Calculations on a (010)-oriented ZrW4O12 surface (P2_1/c, No. 14) with r2SCAN+rVV10 yield a surface energy of 1.1 J/m^2. With r2SCAN, we obtain for a (13-1)-oriented Ni2Pd3 surface (C2/c, No. 15) a surface energy of 1.7 J/m^2. With r2SCAN, we obtain for a (103)-oriented LaIr2Ge2 surface (P4/nmm, No. 129) a surface energy of 1.4 J/m^2. Calculations on a (100)-oriented HgZn2Te3 surface (Imm2, No. 44) with r2SCAN+rVV10 yield a surface energy of 0.4 J/m^2.